DFT results

| crystal | symmetry | functional | calculated minimum direct band gap [eV] |
|---|---|---|---|
| ordered CdSe<sub>0.5</sub>Te<sub>0.5</sub> | P-4m2 | PBEsol+D3(BJ) | 0.620 |